Computed values

HISS run on amorphous InGaZnO4 with an O vacancy, structure 8, 168 atoms per cell, EF = EC, μ = ½E(O2) (remark: a learned potential made the glass; not checked against measurements; corrected for the glass's own relaxation) finished: min. E_f over sites (charge state +2) = 3.16 eV
PBEsol ΔSCF on HSE06 geometries run on Si2N2O/Si(001) stack, N atom (bonded to 3 Si at 1.68 to 1.72 Å; 3.7 Å into the amorphous Si2N2O from the interface) in a stack (remark: atoms' shifts narrowly missed their lab check; one small model of the interface) finished: N 1s chemical shift from the average binding energy in the bulk-like region of the amorphous Si2N2O = -0.55 eV, initial-state contribution to the N 1s core-level shift relative to the mean line inside the amorphous Si2N2O = -0.59 eV, final-state contribution to the N 1s core-level shift relative to the mean line inside the amorphous Si2N2O = 0.04 eV